DFT results

We ran r2SCAN+rVV10 on a sheet of rhombohedral PtTe [R-3m, #166] (N = 4 layers) and found that its average nearest-neighbor distance is 2.603 Å, its thickness between the outermost atoms is 24.25 Å and its average spacing between neighboring layers is 6.761 Å. When a neutral molybdenum-on-tantalum antisite defect (Mo_Ta) in cubic TaV4Mo [F-43m, #216] (24 atoms per supercell) is calculated with DFT-r2SCAN, the DOS near E_F (about ±0.4 eV) is 0.560 states/eV per atom. We ran DFT-PBE on the (100) surface of HfNb2C3 [C2/m] (9.6 Å film) and found that its work function is 3.67 eV. When orthorhombic GeSiC (010) [Imm2, #44] (3.4 Å thick film) is calculated with PET-OMat-S (machine-learned potential), the γ_surf is 0.77 J/m².